monoclinic NaCdSbS3 (space group C2/c, No. 15), (110) facet, 8.5 Å slab by PBEsol → surface energy γ 0.36 J m⁻²
LaPd4Sn2 (space group P42/mnm), (001) surface, 6.3 Å film by PBEsol → work function 3.97 eV
trigonal ordered Cs0.5Na2.5Bi (space group P3m1, No. 156), (11-20) facet, 13.6 Å slab by N12-SX → IP 2.98 eV
hexagonal gallium(II) telluride (space group P63/mmc, No. 194), substitutional scandium impurity at the gallium site, site fraction 1/16 by rVV10 → average DOS within approximately ±0.4 eV of the Fermi level 0.054 states/eV per atom
monoclinic TaPt2Se5Te (space group Cm, No. 8) by r2SCAN+D3(BJ) → a-axis lattice constant 13.50 Å, b-axis lattice constant 3.638 Å, lattice constant c 8.536 Å
tetragonal MgHfPt14 (space group P4/mmm, No. 123), neutral platinum monovacancy (site 5 of 5), calculated in a cell of 32 atoms by MGGAC → average DOS within approximately ±0.4 eV of the Fermi level 0.906 states/eV per atom
rhombohedral HgGa4Sb4Te (space group R3m, No. 160) by r²SCAN → E_f -0.22 eV/atom
monoclinic Al6PAs5 (space group Cm, No. 8), (010) facet, 12.0 Å slab by HSE06 → IP 5.86 eV
cubic trinickel silicide (space group Pm-3m, No. 221) by MACE-MPA-0 (machine-learned potential) → polycrystalline shear modulus in the Voigt-Reuss-Hill approximation 96.78 GPa, E_VRH 251.7 GPa, elastic stiffness constant C11 292.1 GPa, elastic stiffness constant C12 169.2 GPa, elastic stiffness constant C44 131.2 GPa, ν (Hill average) 0.300; vs experiment: Young's modulus 139.3 GPa
SbSeO, substitutional sulfur impurity at the antimony site in a sheet, site fraction 1/10 by mBEEF (remark: doubtful) → electron affinity 4.60 eV
monoclinic Ba4Ge2O (space group P21/m, No. 11), substitutional lead impurity at the germanium site (site 1 of 2), site fraction 1/8 by r²SCAN → a-axis lattice constant 8.003 Å, b-axis lattice constant 7.494 Å, lattice constant c 8.571 Å, mean separation between the doped site and its nearest neighbour (NN) 2.941 Å, change in average atomic volume 2.435 %
orthorhombic Y5Ru2Au (space group Fmmm, No. 69), substitutional silver impurity at the gold site, site fraction 1/4 by vdW-DF3-opt1 → average DOS within approximately ±0.4 eV of the Fermi level 0.806 states/eV per atom